First-principles data

## clean TiN(100), reaction C8H11O2Si* + H2 → C8H12O2Si + H* at a full inhibitor layer of trimethoxy(phenyl)silane (bound by SiPh(OMe)3 → SiC8H11O2* + CH3O*; 1.1 per nm²), cell footprint 1.78 nm²
r²SCAN+rVV10 results
remark: this method missed its lab check on layers' densities and losses; its electronic state is in doubt; other bonds change too
activation barrier (from the adsorbed state): 2.17 eV
transition-state energy (relative to the separated reactants): 2.00 eV
reaction energy (from the separated reactants to the adsorbed products): 1.45 eV
desorption energy of the gaseous product: 1.06 eV

## clean (110) facet of W, reaction C2H5S2* → C2H5S* + S* at a full inhibitor layer of 1,2-ethanedithiol (bound by ethanedithiol → C2H5S2* + ½ H2; 3.4 per nm²), cell footprint 1.48 nm²
RPBE//r²SCAN+rVV10 results
remark: r2SCAN+rVV10 missed its lab check on layers' densities and losses
activation barrier: 0.31 eV

## α-cristobalite SiO2(101) with 4.9 OCH3 per nm², reaction Mo(CO)6 → Mo(CO)5* + CO, 1.63 nm² cell
rev-vdW-DF2//r²SCAN+rVV10 results
remark: r2SCAN+rVV10 missed its lab check on barriers; a lower, reacted state exists
activation barrier (from the adsorbed state): 1.43 eV

## a-HfO2 with an OH site density of 6.7 sites/nm², reaction O-H* + SiCl4 → O-SiCl3* + HCl, cell footprint 1.19 nm²
HSE06-D3(BJ)//r²SCAN+rVV10 results
remark: r2SCAN+rVV10 missed its lab check on barriers; a lower path may exist; an adduct forms first, over the path's highest saddle; one patch of a glass that a learned potential made; the saddle may be that of another motion
activation barrier (from the adsorbed state): 0.78 eV
transition-state energy (relative to the separated reactants, after an earlier step): -0.88 eV
transition-state energy of an earlier step on adsorption (relative to the separated reactants): -0.26 eV

## amorphous WO3 with 4.1 OH per nm² (a model of tungsten's native oxide), carrying the product of Mo(PhEt)2 → Mo(PhEt)* + PhEt, reaction Mo(PhEt)* + H2 → MoH(PhEt·H)*, cell footprint 1.46 nm²
HSE06-D3(BJ)//r²SCAN+rVV10 results
remark: not checked against measurements; a higher saddle may lie on the way; a lower path may exist; one patch of a glass that a learned potential made; the precursor's own reaction is doubtful
activation barrier (from the adsorbed state): 0.78 eV
transition-state energy (relative to the separated reactants): 0.65 eV

## (110)-oriented silicon terminated with one hydrogen per topmost surface atom, reaction Si-H* + GeCl4 → Si-GeCl3* + HCl, cell footprint 1.25 nm²
r²SCAN+rVV10 results
remark: this method missed its lab check on barriers
activation barrier (from the adsorbed state): 2.36 eV
transition-state energy (relative to the separated reactants): 2.04 eV

## β-Si3N4(0001) with 6.0 Si-H and 6.0 NH per nm², reaction Si-H* + HfCp(NMe2)3 → Si-NMe2* + HfH(C5H5)(NMe2)2 (HfCp(NMe2)3 = (cyclopentadienyl)tris(dimethylamido)hafnium), 1.50 nm² cell
ωB97M-V//r²SCAN+rVV10 results
remark: r2SCAN+rVV10 missed its lab check on barriers
activation barrier (from the adsorbed state): 1.58 eV
transition-state energy (relative to the separated reactants): 0.67 eV